DFT results

Task: estimate the RPBE ΔSCF on r2SCAN+rVV10 geometries result for a surface Co atom (bonded to 9 Co, and to O of the adsorbate; 0.1 Å above the adsorbate-free surface's top heavy atom) beside intact adsorbed H2O on pristine Co(0001) (adsorbate coverage of 1.19 per nm²) (remark: its calibration, in a metal, may not carry over; about the mean of a spin-split line).
Answer: binding energy of the Co 2p3/2 photoemission line (zero at the Fermi level, calibrated using one measured line) 778.14 eV